1. Cr2CuO4 (space group I41/amd, #141): r2SCAN+rVV10 computed VBM–CBM gap 0.28 eV
2. Cr5Sr5O14 (space group R-3m, #166): r2SCAN+U computed VBM–CBM gap 0.00 eV